Simulation summary

At the DFT (r2SCAN) level, TiHf2NbO8 [C2/m] (remark: doubtful: it includes the strain energy of another functional's geometry) shows a formation energy per atom of -3.5 eV per atom.
According to DFT (PBEsol), PdAu2In3 [Cmmm] (-3% biaxial strain in the (100) plane) (remark: doubtful) has an E_strain of 15.00 meV per atom.